DFT results

## Nb11Fe in Immm
DFT (r2SCAN) results
lowest optical-branch frequency at the BZ center (negative for an imaginary mode): 98.70 cm^-1

## ordered Al0.25Ga0.75P in P3m1
DFT (PBEsol) results
lowest optical-branch frequency at the BZ center (negative for an imaginary mode): 63.00 cm^-1

## CaMgS2 in P4/mmm
PET-OMAD-S (machine-learned potential) results
lowest optical-branch frequency at the BZ center (negative for an imaginary mode): 112.7 cm^-1

## Zr4GaZnC2 in P-6m2
PET-OMAD-S (machine-learned potential) results
lowest optical-branch frequency at the BZ center (negative for an imaginary mode): 54.12 cm^-1